Calculated properties

Within one-shot HSE06 on r2SCAN+rVV10 orbitals and geometries, a slab model of the tetragonal Hf₀.₅Zr₀.₅O₂ (101) surface (P42/nmc, free-standing, 6 cation layers) (indexed on a 3.6 × 3.6 × 5.2 Å cell, Hf and Zr in alternate planes, with 2 H2O taken up on each face, doped with 1 Si for Hf per 45 Å² cell, dopants in the second cation layer at the face with the higher vacuum level before doping) (remark: the same calculation in r2SCAN+rVV10 missed its lab check) is found to have a segregation energy from the film's middle (negative if favorable) of -0.416 eV per Si.
the formation of W(CH₂)(CH₃)₅ and H₂O from W(CH₃)₆ and OH via gas-phase abstraction was studied in transition-state theory with Eckart tunneling on ωB97M-V//ωB97X-D3(BJ) (remark: not checked against measurements; overstated, as the saddle lies below the reactants), where its log10 of the rate constant in cm³ molecule⁻¹ s⁻¹ (100 °C, high-pressure limit) equals -12.1, its log10 of the rate constant in cm³ molecule⁻¹ s⁻¹ (200 °C, high-pressure limit) equals -12.2, its log10 of the rate constant in cm³ molecule⁻¹ s⁻¹ (300 °C, high-pressure limit) equals -12.2 and its log10 of the rate constant in cm³ molecule⁻¹ s⁻¹ (400 °C, high-pressure limit) equals -12.2.
Within optB88-vdW on rev-vdW-DF2 geometries, an ordered monolayer of the carboxylic acid C12H22O2 (R-COOH → RCOO* + ½ H2, R = undec-10-enyl) on bare (110)-oriented molybdenum surface (Γ = 4.09 molecules nm⁻², 2/cell) (remark: this kind of calculation missed its lab check; such changes were mostly too negative; noisy by about 0.05 eV; a carboxylate has bent over, and binds through its carbon too) is found to have a change in work function on coating of -0.47 eV.
an AgSbP₂S₆ monolayer isostructural with monolayer CuInP₂S₆ (relaxed from a polar initial structure) was studied in HSE06 on r2SCAN+rVV10 geometries (remark: not checked against measurements; it has no polar well), where its electrostatic potential step (vacuum above minus below) equals 0.000 V.
Within DFT-r2SCAN, a vanadium substitutional on Si adjacent to a P substitutional on C in 4H-SiC (global-minimum configuration found for each charge state) (remark: not checked against measurements) is found to have a relaxation volume (charge +2, Fermi level at the valence band top) of 12.1 Å³, a relaxation volume (charge +2, Fermi level at the conduction band bottom) of 12.8 Å³, a slope of the formation energy with tensile biaxial strain in the (001) plane (charge +2, Fermi level at the valence band top) of -518 meV/% and a slope of the formation energy with tensile strain under uniaxial stress along [100] (charge +2, Fermi level at the valence band top) of -207 meV/%.
Within DFT-HSE06, Cl on O's site in amorphous In-Ga oxide (In:Ga = 1:2) (at an O site originally bonded to Ga at 1.88 Å, Ga at 1.94 Å, Ga at 2.03 Å, Ga at 2.07 Å) (remark: a learned potential made the glass; not checked against measurements; one site in one model; includes a lasting rearrangement of the glass) is found to have a reaction energy of filling the O vacancy (negative if favourable) (from ½Cl2, charge 0 when empty and +1 when filled, Fermi level at the conduction band minimum) of -0.62 eV and a reaction energy of filling the O vacancy (negative if favourable) (from ½Cl2, charge +2 when empty and +1 when filled, Fermi level at the conduction band minimum) of -0.93 eV.
The Sc-In pair (Sc_Hf–In_Hf) in monoclinic HfO₂ (charge -1, spin 1/2, about C1 symmetry, nucleus: Hf with 7 O at 2.02 to 2.28 Å, 4.63 Å from the atom with the most spin) was studied in PBEsol on HSE06 geometries (remark: a lower, rearranged state exists), where its net spin on the atom (in its Voronoi cell) equals 0.002 electrons.
the aqueous cleavage of the Ge-Ge bond of Ge(GeH3)2(OH)-GeH3 (a cluster model of germanium) by HF with H3O⁺ (3 further explicit waters, etchant at 1 mol/L, its parts already together, associative path) was studied in r2SCAN-D4/SMD//B3LYP-D4 (remark: this method missed its lab check), where its Gibbs energy of the reactant complex relative to the separated reactants (25 °C) equals 9.6 kJ/mol, its Gibbs energy of the first intermediate relative to the separated reactants (adduct, 25 °C) equals 12.0 kJ/mol, its Gibbs energy of the second transition state relative to the separated reactants (Ge-Ge breaks, 25 °C) equals 150.4 kJ/mol, its Gibbs energy of the second intermediate relative to the separated reactants (with the bond broken and a new group on the center, 25 °C) equals 135.5 kJ/mol, its Gibbs energy of the third transition state relative to the separated reactants (2 H transfers, 25 °C) equals 135.4 kJ/mol and its Gibbs energy of the product complex relative to the separated reactants (25 °C) equals 5.6 kJ/mol.
Tc on Al's site in wurtzite AlN (P63mc) (net spin 5 μB at charge -1 and 4 μB at charge -2) was studied in DFT-HSE06, where its transition level above valence band (-1/-2) equals 5.14 eV and its transition level below conduction band (-1/-2) equals 0.45 eV.
An ordered monolayer of the thiol C12H26S (R-SH → RS* + ½ H2, R = dodecyl) on bare (0001)-oriented cobalt surface (Γ = 5.44 molecules nm⁻², 2/cell) was studied in BEEF-vdW on rev-vdW-DF2 geometries (remark: not checked against measurements; uncertain by about 0.2 μB), where its change in the ferromagnetic slab's spin moment on coating equals -0.4 μB per molecule.
Within TASK on r2SCAN geometries, diamond (Fd-3m) with Ge on 1.56% of the C sites (2.8×10²¹ cm⁻³) (periodic array of neutral dopants, at the undoped r2SCAN lattice, no spin-orbit coupling) (remark: the same calculation in HSE06 missed its lab check) is found to have a calculated change in the band gap on doping (between the host-like band edges) of -0.219 eV.
the reaction HfH(NH2)CpCl2* → HfH(NH2)Cl2* + (Cp)* on Hf/N-terminated HfN(100) was studied in r2SCAN+rVV10//rev-vdW-DF2 (remark: this method puts whole depositions too far uphill), where its reaction energy (each species adsorbed separately) equals -0.34 eV.
Within harmonic transition-state theory on rev-vdW-DF2, the loss of one O atom from adsorbed RuOF₄ to the Ru(0001) surface, leaving RuF₄* and O*, at a zinc precoverage of 15.7 atoms per nm² (1.02 nm² of surface per periodic cell) (remark: this method missed its lab check on clean surfaces' barriers; the barrier may be far too high, as the path may not begin at the reactant's lowest pose; may be too fast, as any rise to the separated fragments isn't counted) is found to have a log10 of the reaction probability per collision from the gas (300 °C) of 0.0.
Within RPBE, an ordered alloy formed by replacing 1 out of every 16 W atoms with Nb in W (Im3̄m) (charge-neutral W₁₅Nb cell with Pm-3m symmetry, uniaxial tensile loading along [100], all other stress components relaxed to zero) (remark: not checked against measurements; earlier instabilities weren't tested; too small to tell from the k-mesh's error) is found to have a change in the ideal tensile strength from the pure host's of 1.3 %.
Nitrogen trapped by the titanium vacancy in hexagonal TiB₂ (P6/mmm) (N coordinated by 2 B) was studied in PBEsol on rescaled r2SCAN geometries (remark: not checked against measurements), where its binding energy of interstitial N to the vacancy (positive if they attract, without zero-point energy) equals 2.06 eV and its binding energy of interstitial N to the vacancy (positive if they attract, with zero-point energy from r2SCAN) equals 2.10 eV.
Within rev-vdW-DF2//r2SCAN+rVV10, the reaction O-SiHCl2* + H2O → O-SiHCl(OH)* + HCl (co-reactant's ligand exchange; following O-H* + SiHCl3 → O-SiHCl2* + HCl; the grafted Si is bonded to one O of the surface) on hydroxylated α-Al₂O₃(0001), with 15.3 bridging OH per nm² (calculated in a cell of 1.37 square nanometers) (remark: r2SCAN+rVV10 missed its lab check on barriers) is found to have an activation barrier (from the adsorbed state) of 0.51 eV, a transition-state energy (relative to the separated reactants) of -0.14 eV, a reverse barrier (from an intermediate) of 0.54 eV and an overall barrier (largest rise from any state to a later one, desorption included) of 0.57 eV.
Within DFT-HSE06, a Si vacancy near the interface of HfO2/SiO2 on Si0.75Ge0.25(001) strained to Si (4.5 Å into the Si0.75Ge0.25 from interface 4, the lower (001) face of Si0.75Ge0.25 against SiO2, at a site bonded to 1 Ge + 3 Si) (remark: one site in one model; one charge is only metastable; includes a wider rearrangement of the stack; not converged with the cell's size; this method missed its lab check) is found to have a transition level above valence band of Si0.75Ge0.25 (+2/+1) of -0.36 eV, a transition level below conduction band of Si0.75Ge0.25 (+2/+1) of 1.27 eV, a transition level above valence band of amorphous HfO2 (+2/+1) of 3.13 eV, a transition level below conduction band of amorphous HfO2 (+2/+1) of 2.42 eV, a transition level above valence band of amorphous SiO2 (+2/+1) of 3.70 eV and a transition level below conduction band of amorphous SiO2 (+2/+1) of 3.77 eV.
CHCCHCCHC adsorbed on Rh(100) was studied in rev-vdW-DF2, where its net Bader charge on the adsorbate equals -0.88 e, its work function change on adsorption (one adsorbate per 1.16 nm²) equals -0.57 eV and its highest harmonic wavenumber of the adsorbate equals 3006 cm-1.
Within DFT-r2SCAN, vacancy-compensated Ho-doped HfO₂ (monoclinic, P21/c) with 6.25% Ho on cation sites and 1.56% vacancies on O sites (cell and ions relaxed to zero stress, single Hf₃₀Ho₂O₆₃ SQS cell) (remark: not checked against measurements) is found to have a shortest edge of the pseudocubic cell of 5.149 Å, a middle edge of the pseudocubic cell of 5.190 Å and a longest edge of the pseudocubic cell of 5.318 Å.
The Ti-Si pair (Ti_Zr–Si_Zr) in monoclinic ZrO₂ (charge +1, spin 1/2, about C1 symmetry, nucleus: Zr with 7 O at 2.04 to 2.27 Å, 2.24 Å from the atom with the most spin) was studied in r2SCAN on HSE06 geometries (remark: a lower, rearranged state exists; the isotropic part is numerically unsure by about 3 MHz; the isotropic part lacks core polarization; in a test radical the isotropic part was over 25% off the all-electron value), where its isotropic ⁹¹Zr hyperfine coupling a equals 5.65 MHz.
S-site Sb in free-standing 1T-ZrS₂ single layer was studied in rev-vdW-DF2 (remark: such values missed their lab check), where its transition level above valence band (0/-1) equals 0.85 eV, its transition level below conduction band (0/-1) equals 0.29 eV and its transition level relative to the vacuum level (0/-1) equals -5.74 eV.
a normally bonded Si-Si pair near the interface between SiO₂ and the (001) face of Si₀.₇₅Ge₀.₂₅ constrained to the Si in-plane lattice parameter (1.5 Å into the Si0.75Ge0.25 from interface 1, total charge 0, reaction: Si-Si + HF → Si-F + H-Si) was studied in HISS (remark: one path at one site in one model; more than one step, with one saddle converged; not checked against measurements), where its forward barrier equals 0.21 eV and its reverse barrier equals 2.00 eV.
An O atom (bonded to 1 Ga and 3 Zn; 2.84 Å from the defect) at an O vacancy (charge 0; the missing O was bonded to 2 Ga and 2 Zn; nearest metals Zn at 1.5 Å, Ga at 1.5 Å, Zn at 2.3 Å, Ga at 2.3 Å and Ga at 3.5 Å) in amorphous InGaZnO_x (In/Ga/Zn molar ratio 1/3/2) was studied in LAK on r2SCAN geometries (remark: such values missed their lab check; a learned potential made the glass), where its quadrupole coupling C_Q of ¹⁷O equals 2.57 MHz.
Within rev-vdW-DF2, dissociation of adsorbed RuF₅ into RuF₄* and F* on the Ru/Si-terminated (110) surface of CsCl-type RuSi at a F precoverage of 10.3 nm⁻² (0.97 nm² of surface per periodic cell) (remark: this method missed its lab check on clean surfaces' barriers; the layer has a lower arrangement that the search missed; the surface itself rearranges; counts from the reactant's rearranged layer; the top may be too high, as its layer is in a higher form than the reactant's; the search may have missed a lower arrangement of the layer; may include a further rebuilding of the surface; the layer is metastable; any barrier to entering the layer is left out; no saddle was found on the path) is found to have an energy of the proposed path's top relative to the gas-phase reactant of -3.70 eV.
interfacial diffusion of Nb at the Ru(0001)/TiN(111) coincidence interface with Ti-terminated TiN (commensurate 16:13 interface supercell, rotated 13.9°, TiN strained 0.3%/0.3%) was studied in DFT-PBEsol (remark: the same calculation in r2SCAN missed its lab check; an idealized interface), where its migration barrier of the pair of substitutional Nb and a vacancy on Ru sites (along [2-1-10]) equals 2.79 eV and its migration barrier of the pair of substitutional Nb and a vacancy on Ru sites (along [01-10]) equals 2.79 eV.
The etch step (*O)3Si(NH2) + HF(g) + H2O(g) → (*O)2SiF(NH2) + *OH + H2O(g) (HF breaking the Si-O back bond, with H2O as the proton's relay) on α-cristobalite SiO₂(101) surface with 4.9 single silanols/nm² (computational cell spanning 1.63 nm² in the surface plane) was studied in rev-vdW-DF2//r2SCAN+rVV10 (remark: r2SCAN+rVV10 missed its lab check on barriers; a better way to the gas may need less; a proton is already shared or passed in the adsorbed state; other bonds change too), where its overall barrier (largest rise from any state to a later one, desorption included) equals 1.87 eV.
The 60 In atoms in amorphous indium zinc oxide with an atomic In:Zn ratio of 5:1 (melt-quench model no. 6, without defects) was studied in HSE06 on r2SCAN geometries (remark: such values missed their lab check, which had only other elements; a learned potential made the glass), where its mean size of the quadrupole coupling C_Q of ¹¹⁵In (over all) equals 220 MHz, its mean size of the quadrupole coupling C_Q of ¹¹⁵In (over the 29 bonded to 5 O) equals 224 MHz and its mean size of the quadrupole coupling C_Q of ¹¹⁵In (over the 29 bonded to 6 O) equals 214 MHz.
the gas-phase dissociation PdCp2⁻ (rearranged) → PdCp⁻ (rearranged) + Cp was studied in ωB97M-V//ωB97X-D3(BJ) (remark: not checked against measurements), where its dissociation energy at 0 K equals 2.53 eV.
Within RPBE, substitutional W on Ru sites at the RuAl(110)/TiN(111) interface (N-terminated TiN) (1 solute per 1.64 nm², 13:21 surface unit cell match, twist angle 11.3°, TiN strain 1.7% and -1.2%) (remark: the same calculation in r2SCAN missed its lab check; an idealized interface, with no sites tried inside the TiN) is found to have a Rice-Wang change in the work of separation per solute atom (negative if embrittling) (solute on the RuAl fracture surface) of 0.33 eV.
The Mg-Al pair (Mg_Ga–Al_Ga) in beta-Ga₂O₃ (-1 charge state, on the gallium site with 6 oxygen neighbors between 1.94 and 2.08 Å) was studied in DFT-r2SCAN (remark: such values missed their lab check), where its initial-state O 1s binding-energy shift from the perfect crystal (one atom 3.2 Å from the defect's centre) equals -0.49 eV, its initial-state O 1s binding-energy shift from the perfect crystal (one atom 3.3 Å from the defect's centre, the lower in value of 2 sorts there) equals -1.02 eV, its initial-state O 1s binding-energy shift from the perfect crystal (one atom 3.3 Å from the defect's centre, the higher in value of 2 sorts there) equals -0.40 eV and its initial-state O 1s binding-energy shift from the perfect crystal (one atom 3.4 Å from the defect's centre) equals -0.76 eV.
Within PBE0-D3(BJ)//ωB97X-D3(BJ), the reactant complex of the gas-phase reaction Ru(C2H5)Cp(CO)2 + Si(CH3)(OSiH3)3 → Ru(CH3)Cp(CO)2 + Si(OSiH3)3(CH2CH3) (singlet; second reactant: a molecular model of a methyl; surface modeled: a low-k organosilicate) (remark: not checked against measurements) is found to have an enthalpy at 298 K relative to the separated reactants of -26.2 kJ/mol.
Within r2SCAN on r2SCAN+rVV10 geometries, the reaction Hf-O + H2 → Hf-H + H-O of one molecule with one Hf-O bond in Hf₂Si₂O₅N₂ in the amorphous state (one bond selected for low E_TS, r = 2.21 Å, CN(attacked Hf) = 6 O, CN(leaving O) = 3 Hf, θ(Hf–O–Hf) = 99° and 137° relative to the bond) (remark: barely checked against measurements; a learned potential made the glass; other bonds change too; probably about 0.2 eV too low, to judge by coupled cluster on molecules; the search is unsure in glasses with a metal; the attacked bond doesn't fully break; a higher saddle may lie on the way) is found to have a transition-state energy (relative to the free gas and the empty glass) of 0.82 eV and an activation barrier (from the molecule's lowest state beside the bond) of 0.93 eV.